Calculated properties

compound	system	functional	remark	result
hydrogen-passivated Si0.5Ge0.5(100)-2×1 surface with a single H bonded to every dimer atom	etch step (*GeH)(*Si)2SiH + HF(g) → (*Si)2SiHF + *GeH2 (HF breaking the Si-Ge dimer bond), at the Si that starts bonded to H at 1.49, Si at 2.35, Si at 2.36 and Ge at 2.46 Å, whose 2.46 Å bond breaks, 1.22 nm² cell	transition-state theory on HSE06-D3(BJ)//r2SCAN+rVV10 with a ωB97M-V cluster correction	r2SCAN+rVV10 missed its lab check on barriers; one random arrangement of the alloy	log10(r/s⁻¹) for barrier crossing per vacant site from the gas at 1 Torr and 25 °C -19.3; log10(r/s⁻¹) for barrier crossing per vacant site from the gas at 1 Torr and 250 °C -9.5; log10(r/s⁻¹) for barrier crossing per vacant site from the gas at 1 Torr and 600 °C -4.2; decadic logarithm of the barrier-crossing rate constant in s⁻¹ from the adsorbed state at 25 °C -12.4
α-cristobalite SiO2(101) with 4.9 single silanols per nm²	reaction O-H* + MoOCl4 → O-MoCl4(OH)* (addition across a double bond), 1.63 nm² cell	transition-state theory on HSE06-D3(BJ)//r2SCAN+rVV10	not checked against measurements; a higher saddle may lie on the way	log10(rate/s⁻¹) per free site from the gas at 1 Torr, 100 °C -2.7; log10(rate/s⁻¹) per free site from the gas at 1 Torr, 200 °C -2.1; log10(rate/s⁻¹) per free site from the gas at 1 Torr, 300 °C -1.7; log10(rate/s⁻¹) per free site from the gas at 1 Torr, 400 °C -1.4; log k (base 10, s⁻¹) referenced to the adsorbed state, T = 100 °C -2.7; log k (base 10, s⁻¹) referenced to the adsorbed state, T = 200 °C 0.5
mono-H-terminated Si(111), one H per top-layer Si	etch step Cl2(g) → Cl (on a further Si) + Cl (on a further Si), with the surface's Si-Si and Si-Si parted (the first reaction of Cl2 near the Ge-Si back bond of (*Si)GeCl3), 1.15 nm² cell	transition-state theory on rev-vdW-DF2//r2SCAN+rVV10	r2SCAN+rVV10 missed its lab check on barriers; another bond may react more easily	log10(rate/s⁻¹) per free site, from the gas at 1 Torr and 25 °C -3.1; log10(rate/s⁻¹) per free site, from the gas at 1 Torr and 250 °C -0.8; log10(rate/s⁻¹) per free site, from the gas at 1 Torr and 600 °C 0.6; common logarithm of the elementary-step rate constant in s⁻¹ at 25 °C, referenced to the adsorbed state 2.8; common logarithm of the elementary-step rate constant in s⁻¹ at 250 °C, referenced to the adsorbed state 6.7; common logarithm of the elementary-step rate constant in s⁻¹ at 600 °C, referenced to the adsorbed state 8.7
2×1 reconstruction of the clean Ge(001) surface	reaction AsH3(g) → AsH2* + H* (dissociative adsorption) at the two atoms of one dimer (bare Ge and bare Ge), 2.56 nm² cell	transition-state theory on RPBE//r2SCAN+rVV10	r2SCAN+rVV10 missed its lab check on barriers	log10(rate/s⁻¹) per free site from the gas at 1 Torr, 300 °C -2.4; log10(rate/s⁻¹) per free site from the gas at 1 Torr, 400 °C -1.7; log10(rate/s⁻¹) per free site from the gas at 1 Torr, 500 °C -1.2
otherwise hydrogen-covered 4H-SiC(0001)	reaction C2H2(g) → C2H2* (addition to dangling bonds; one C atom bonds to the bare site) at a bare Si atom, a neighbouring Si bears H, 0.98 nm² cell	transition-state theory on ωB97M-V//r2SCAN+rVV10 with a CCSD(T) cluster correction	r2SCAN+rVV10 missed its lab check on barriers	log10(rate/s⁻¹) per free site from the gas at 1 Torr, 1100 °C 4.1; log10(rate/s⁻¹) per free site from the gas at 1 Torr, 1350 °C 4.2; log10(rate/s⁻¹) per free site from the gas at 1 Torr, 1600 °C 4.3